compound; symmetry; case; method; remark; result
V2GaC (vanadium gallium carbide); R3m, No. 160; (11-20) facet, 8.7 Å film; GGA-PBEsol; -; "mean distance to the nearest neighbour 2.119 Å; distance between the film's outermost nuclei 7.376 Å; shortest distance between two atoms 1.879 Å"
ordered GaTe0.5S0.5; P-3m1, No. 164; 2D sheet, 2 layers; DFT-LDA; -; electron affinity 4.92 eV
phenacite-type Ge3N4; -; manganese dopant on a germanium site, 1 in 18; MS0; doubtful: it includes the strain energy of another functional's geometry; substitution energy 0.96 eV
Pu2O2S; P-3m1, No. 164; -; r2SCAN50; -; "theoretical widest gap near the Fermi level 3.716 eV; theoretical gap between filled and empty levels 3.716 eV; largest spin moment on one atom 4.381 μB"
MgLa9Sn2; P4/mmm; neutral Mg-on-Sn antisite, 24-atom cell, from the pure elements; GGA-PBEsol; -; formation energy 1.99 eV
GdCuOSe(1 0 0) surface; P4/nmm, No. 129; 7.8 Å film; r²SCAN; -; largest spin moment on one atom 6.752 μB
Nb-Rh compound Nb4Rh; R-3m, No. 166; (10-11) facet, 11.4 Å film; DFT-LDA; -; theoretical band gap 0.00 eV
HfTi2VSe8 (hafnium titanium vanadium selenide); P2/m, No. 10; 2D sheet, 1 layer; r²SCAN; -; "density of states within about 0.2 eV of the Fermi level 0.249 states/eV per atom; spin polarisation near the Fermi level 67.22 %; largest spin moment on one atom 1.394 μB"